Computed values

With SevenNet-0 (machine-learned potential), we obtain for Cr2NiAu3Pd2 (Fmmm) a G_H of 33.69 GPa, an E_VRH of 93.91 GPa, a largest normal-mode wavenumber at the simulation cell's Brillouin-zone center of 179.4 cm⁻¹, a ν_VRH of 0.394, a polycrystalline longitudinal sound velocity of 3.880 km/s and a polycrystalline transverse sound velocity of 1.624 km/s. With GGA-PBEsol, we obtain for CuGa3Sb2Te2 (P-4m2) a G_H of 27.48 GPa, an E_VRH of 70.33 GPa, a C11 of 93.79 GPa, a C12 of 24.49 GPa, a C13 of 41.09 GPa and a C33 of 77.18 GPa. Calculations on GaAg2YS4 (I-4) with GGA-PBEsol yield a G_H of 10.74 GPa, an E_VRH of 30.53 GPa, a C11 of 70.25 GPa, a C12 of 57.87 GPa and a C13 of 61.13 GPa. Calculations on PtSnSe (Pca21) with GGA-PBEsol yield a G_H of 59.83 GPa, an E_VRH of 154.4 GPa, a ν_VRH of 0.290, a polycrystalline longitudinal sound velocity of 4.374 km/s and a polycrystalline transverse sound velocity of 2.377 km/s.